DFT results

1. AlMe3 adsorbed on AlN(10-10), with one NH2 on each top Al and one H on each top N, coverage 1.08 per nm², intact: HSE06-D3//r2SCAN+rVV10 (remark: not checked against measurements) Ead with ½ E(Al2Me6) as the gas-phase reference -1.01 eV